Computed values

exit-channel complex of the gas-phase WO(CH₃)₃Cl + Al(CH₃)₃ → WO(CH₃)₄ + Al(CH₃)₂Cl ligand exchange, singlet
functional: ωB97X-V
separation of the aluminum and chlorine atoms between which the reaction forms a bond: 2.29 angstrom
Al-Cl MBO (bond formed on reaction): 0.65

reactant complex (RC) for the ligand-exchange reaction AlH₂Cl + BH₃ → AlH₃ + BH₂Cl in the gas phase, singlet
functional: ωB97X-D3(BJ)
Al-Cl internuclear distance for the bond broken in going from reactants to products: 2.09 angstrom
Al-Cl Mayer bond order (bond broken by the reaction): 1.21
B-H internuclear distance for the bond broken in going from reactants to products: 1.29 angstrom
B-H Mayer bond order (bond broken by the reaction): 0.52
separation of the aluminum and hydrogen atoms between which the reaction forms a bond: 1.75 angstrom
Al-H MBO (bond formed on reaction): 0.44